DFT results

Task: estimate the r2SCAN+rVV10//rev-vdW-DF2 result for SiCH3 adsorption on Si-terminated MnP-type RhSi(011), axes ordered b < a < c (remark: the same calculation in rev-vdW-DF2 missed its lab check).
Answer: formation energy relative to CH4(g), SiH4(g) and H2(g) -0.51 eV

Q: What does optB88-vdW//rev-vdW-DF2 give for AlH(N(CH3)3) adsorbed on Al/Rh-terminated RhAl(110) (remark: the same calculation in rev-vdW-DF2 missed its lab check)?
A: The formation energy taking Al(s), CH4(g), NH3(g) and H2(g) as the reference states is 0.23 eV.

Q: What does rev-vdW-DF2 give for cyclic CCH(O)CH2CH2CCHCH2CH2 adsorbed on the Rh(111) surface (remark: this method missed its lab check)?
A: The formation energy relative to H2O(g), CH4(g) and H2(g) is 7.11 eV.

Q: What does DD-PBE0 give for N on O's site in amorphous Ga-Zn oxide (Ga:Zn = 5:1) (at an O site originally bonded to Ga at 1.81 Å, Ga at 1.87 Å, Ga at 1.96 Å, Fermi level at the conduction band minimum, against ½N2 and ½O2) (remark: a learned potential made the glass; not checked against measurements, and a related check on crystals missed; a single hole may be bound too weakly; one site in one model)?
A: The defect formation energy, q = 0 is 4.76 eV.

Q: What does DFT (r2SCAN) give for oxygen interstitial (O_i) in a-In-Ga-Zn-O with In:Ga:Zn = 1:1:2 (at a site where it rests at charge 0 as a peroxide ion, with O bonded to Zn at 1.96 Å, In at 2.16 Å, and O bonded to Zn at 2.00 Å, Zn at 2.25 Å, Fermi level at the conduction band minimum, against ½O2) (remark: a learned potential made the glass; not checked against measurements, and a related check on crystals missed; one site in one model)?
A: The defect formation energy, q = 0 is 0.72 eV and the defect formation energy, q = -2 is -0.58 eV.

Task: estimate the DFT (r2SCAN) result for a water impurity in amorphous In2O3 (one extra H2O, in molecular form or as two OH groups) (at a site beside a void where it rests at charge 0 as two hydroxyls, with O bonded to In at 2.14 Å, In at 2.20 Å, and O bonded to In at 2.15 Å, In at 2.22 Å, In at 2.23 Å, Fermi level at the conduction band minimum, against water vapour) (remark: a learned potential made the glass; not checked against measurements, and a related check on crystals missed; without dispersion; one site in one model).
Answer: defect formation energy, q = 0 -1.45 eV

Task: estimate the rev-vdW-DF2 result for the Mo2N(001) slab (β phase, Mo/N termination) with MoO(OH) adsorbed (remark: this method missed its lab check).
Answer: formation energy referenced to solid Mo and gas-phase H2O and H2 -2.01 eV

Task: estimate the RPBE//rev-vdW-DF2 result for Ni(CH3N(CH3)CH2C(CH3)O) adsorbed on Ni-terminated δ-Ni2Si(100) (axes b < a < c) (remark: the same calculation in rev-vdW-DF2 missed its lab check).
Answer: formation energy referenced to solid Ni and gas-phase CH4, H2O, NH3 and H2 5.74 eV

Q: What does HISS give for fluorine interstitial (F_i) in a-In-Ga-Zn-O with In:Ga:Zn = 2:3:1 (fluoride site at q = -1, F–In bond lengths 2.09 and 2.23 Å, Fermi level at the CBM, referenced to ½F2) (remark: a learned potential made the glass; not checked against measurements; one site in one model)?
A: The defect formation energy, q = -1 is -4.17 eV.

Q: What does r2SCAN+rVV10//rev-vdW-DF2 give for SiOC(CH3)(CHC(CH3)(O)) adsorbed on Ru(10-15) (remark: the same calculation in rev-vdW-DF2 missed its lab check)?
A: The formation energy relative to CH4(g), H2O(g), SiH4(g) and H2(g) is 1.06 eV.

Q: What does RPBE//rev-vdW-DF2 give for the WHBr/W(110) adsorption system (remark: the same calculation in rev-vdW-DF2 missed its lab check)?
A: The formation energy with respect to solid W and gas-phase HBr is -1.23 eV.

Q: What does r2SCAN+rVV10//rev-vdW-DF2 give for CH3CH(CH2)NC(CH3)NCH(CH3)CH3 on Al/Co-terminated CoAl(110) (remark: the same calculation in rev-vdW-DF2 missed its lab check; the slab's lower magnetic state isn't used)?
A: The formation energy relative to CH4(g), NH3(g) and H2(g) is 5.73 eV.

Task: estimate the DD-PBE0 result for amorphous gallium zinc oxide (1:1 Ga:Zn) with one O replaced by N (threefold O site in the pristine host with Ga at 1.79 Å and Zn at 1.90 and 1.95 Å, EF = EC, ½N2 and ½O2 as references) (remark: a learned potential made the glass; not checked against measurements, and a related check on crystals missed; one site in one model; includes a lasting rearrangement of the glass).
Answer: defect formation energy, q = +1 6.52 eV

Q: What does rev-vdW-DF2 give for cyclo[C(CF3)CHC(CF3)OSiHO] adsorbed on Ir(211) (remark: this method missed its lab check)?
A: The formation energy referenced to gas-phase HF, CH4, H2O, SiH4 and H2 is 4.86 eV.

Q: What does DFT (r2SCAN) give for N on O's site in amorphous In-Ga-Zn oxide (In:Ga:Zn = 1:4:1) (at an O site originally bonded to Ga at 1.83 Å, Ga at 1.87 Å, In at 2.25 Å, Fermi level at the conduction band minimum, against ½N2 and ½O2) (remark: a learned potential made the glass; not checked against measurements, and a related check on crystals missed; a single hole may be bound too weakly; one site in one model)?
A: The defect formation energy, q = 0 is 4.52 eV.

Task: estimate the DD-PBE0 result for N_O in amorphous In-Ga-Zn-O (In:Ga:Zn = 4:1:1) (O site initially coordinated by four In (2.14, 2.18, 2.24, 2.40 Å), Fermi level at the CBM, chemical potentials from ½N2 and ½O2) (remark: a learned potential made the glass; not checked against measurements, and a related check on crystals missed; one site in one model).
Answer: defect formation energy, q = +1 5.76 eV and defect formation energy, q = -1 3.91 eV

Task: estimate the DFT (r2SCAN) result for interstitial F in amorphous In-Ga-Zn oxide (In:Ga:Zn = 5:1:3) (at a site where it rests at charge -1 as a fluoride ion, with F bonded to In at 2.17 Å, Zn at 2.20 Å, Zn at 2.23 Å, Fermi level at the conduction band minimum, against ½F2) (remark: a learned potential made the glass; not checked against measurements; one site in one model).
Answer: defect formation energy, q = -1 -2.81 eV

Q: What does RPBE//rev-vdW-DF2 give for Ti(N(CH3)2)3Cp adsorbed on Si/Ti-terminated C54-TiSi2(131) (axes a < b < c) (remark: the same calculation in rev-vdW-DF2 missed its lab check; some starts fell apart, so it may be short-lived)?
A: The energy of formation from gaseous Ti(N(CH3)2)3Cp is 0.29 eV and the formation energy taking Ti(s), CH4(g), NH3(g) and H2(g) as the reference states is 12.12 eV.

Q: What does RPBE//rev-vdW-DF2 give for CH2C adsorbed on Al-terminated Al3Ti(110) (remark: the same calculation in rev-vdW-DF2 missed its lab check)?
A: The formation energy ΔEf with respect to gaseous CH4 and H2 is 3.01 eV.

Q: What does DFT (r2SCAN) give for interstitial O in amorphous In-Zn oxide (In:Zn = 5:1) (at a site where it rests at charge 0 as a peroxide ion, with O bonded to In at 2.26 Å, In at 2.33 Å, and O bonded to Zn at 2.06 Å, In at 2.29 Å, In at 2.36 Å, Fermi level at the conduction band minimum, against ½O2) (remark: a learned potential made the glass; not checked against measurements, and a related check on crystals missed; one site in one model)?
A: The defect formation energy, q = 0 is 0.08 eV and the defect formation energy, q = -2 is -0.41 eV.

Task: estimate the RPBE//rev-vdW-DF2 result for Ta(CH3)Cl4 adsorbed on Al-terminated Al3Ta(110) (remark: the same calculation in rev-vdW-DF2 missed its lab check).
Answer: formation energy taking Ta(s), CH4(g), HCl(g) and H2(g) as the reference states -2.83 eV

Task: estimate the optB88-vdW//rev-vdW-DF2 result for the CH2CH2OH/Pt(111) adsorption system (remark: the same calculation in rev-vdW-DF2 missed its lab check).
Answer: formation energy relative to CH4(g), H2O(g) and H2(g) 1.29 eV

Q: What does rev-vdW-DF2 give for RuCl2/RuAl(100) (Al-terminated) (remark: this method missed its lab check)?
A: The formation energy referenced to solid Ru and gas-phase HCl and H2 is -1.85 eV.

Q: What does r2SCAN+rVV10//rev-vdW-DF2 give for single-atom H adsorbate on the mixed Ni+Si termination of NiSi(111) (remark: the same calculation in rev-vdW-DF2 missed its lab check)?
A: The formation energy with H2(g) as the reference state is -0.74 eV.